molybdenite (MoS₂) (P6₃/mmc), Y incorporated on the Mo sublattice, on 1 of 8 sublattice sites by LDA (remark: doubtful: the moment doesn't fit the electron count, so bands are partly filled on this k-mesh) -> calculated electronic gap between occupied and empty levels 0.000 eV
In5Al3As4Sb4 (R3m), neutral Al-on-In antisite (site 3 of 5), 64-atom cell by HSE06 -> calculated electronic gap between occupied and empty levels 0.134 eV
ordered In₀.₁₂₅Ga₀.₈₇₅Sb (Fmm2) by vdW-DF3-opt2 -> calculated electronic gap between occupied and empty levels 0.000 eV
hexagonal-diamond Ge, substitutional Br impurity, on 1 of 48 sublattice sites by LDA -> calculated electronic gap between occupied and empty levels 0.000 eV
SiO2 (P1), neutral Fe interstitial, 48-atom cell by DD-PBE0 -> calculated electronic gap between occupied and empty levels 4.636 eV, net magnetic moment of the simulation cell (spin only) 4 μB, maximum local spin moment 3.794 μB
NbOBrI₂ (C2/m), neutral Br monovacancy, 30-atom supercell by HSE06 -> calculated electronic gap between occupied and empty levels 0.992 eV, net magnetic moment of the simulation cell (spin only) 1 μB
CaTi2O4-type MgAl₂O₄, Mo incorporated on the Al sublattice, on 1 of 12 sublattice sites by GGA-PBEsol -> calculated electronic gap between occupied and empty levels 0.963 eV
Pb₄SSe₂Te (R3m), neutral Se on the Te site, 32-atom supercell by GGA-PBEsol -> calculated electronic gap between occupied and empty levels 0.130 eV
RbGeVCl₆ (P312), neutral Cl self-interstitial, 27-atom supercell by HSEsol -> calculated electronic gap between occupied and empty levels 0.750 eV, net magnetic moment of the simulation cell (spin only) 5 μB, maximum local spin moment 1.754 μB
In₂Ga₂AsSb₃ (P3m1) by HSE06 -> calculated electronic gap between occupied and empty levels 0.000 eV
intermetallic Au₄Hf₂ZrSn₄ (I4̄2m), neutral Sn monovacancy (site 2 of 2), 33-atom supercell by r2SCAN+rVV10 -> calculated electronic gap between occupied and empty levels 0.038 eV
Al₅PAsSb₃ (R3m), Ge incorporated on the Al sublattice (next to 3 P and 1 Sb), on 1 of 20 sublattice sites by HISS -> calculated electronic gap between occupied and empty levels 0.000 eV
Ca3Cu2Zn2P4 (P-3m1), Si substituting for P (3-fold site), 1 in 12 by HSE06 -> calculated electronic gap between occupied and empty levels 0.000 eV
MgCrO4 (C2/m), neutral Mg vacancy (site 2 of 2), 24-atom cell by HSE03 -> calculated electronic gap between occupied and empty levels 1.376 eV, net magnetic moment of the simulation cell (spin only) 2 μB, maximum local spin moment 0.709 μB
La2Zn2AsSbO2 (P4mm) by GGA-PBEsol -> calculated electronic gap between occupied and empty levels 0.088 eV
SrYAgSTe₂ (Cmcm), neutral Y monovacancy, 36-atom supercell by r²SCAN -> calculated electronic gap between occupied and empty levels 0.000 eV
chalcopyrite AgAlTe₂, Fe incorporated on the Al sublattice, x_Fe = 10% by GGA-PBEsol -> calculated electronic gap between occupied and empty levels 0.000 eV
NaCuMnSe₂ (sodium copper manganese selenide) (Cm), Zn incorporated on the Cu sublattice, on 1 of 6 sublattice sites by revM06 -> calculated electronic gap between occupied and empty levels 0.000 eV
Ga₈TeSe₄S₃ (P3m1), Pb incorporated on the Ga sublattice (site 1 of 8), on 1 of 24 sublattice sites by r2SCAN+rVV10 -> calculated electronic gap between occupied and empty levels 0.000 eV
RbBiF₆ (rubidium bismuth fluoride) (R3̄) by r²SCAN -> calculated electronic gap between occupied and empty levels 3.876 eV
MoSn₂O₆ (molybdenum tin oxide) (P4₂/mnm) by HSE06 -> calculated electronic gap between occupied and empty levels 1.587 eV, maximum local spin moment 1.274 μB
ordered Hf₀.₆Ti₀.₄Se₂ (P3̄m1), neutral Hf monovacancy (site 1 of 2), 45-atom supercell by optB88-vdW -> calculated electronic gap between occupied and empty levels 0.000 eV
chalcopyrite ZnSiAs2 (I-42d), Fe substituting for Si, 1 in 8 by HSE06 -> calculated electronic gap between occupied and empty levels 0.000 eV, net magnetic moment of the simulation cell (spin only) 4 μB, maximum local spin moment 3.638 μB
Mo4S7Te (P3m1), In substituting for Mo (site 4 of 4), 1 in 12 by HSE06+D3(BJ) (remark: doubtful: the moment doesn't fit the electron count, so bands are partly filled on this k-mesh) -> calculated electronic gap between occupied and empty levels 0.000 eV, net magnetic moment of the simulation cell (spin only) 2 μB, maximum local spin moment 0.402 μB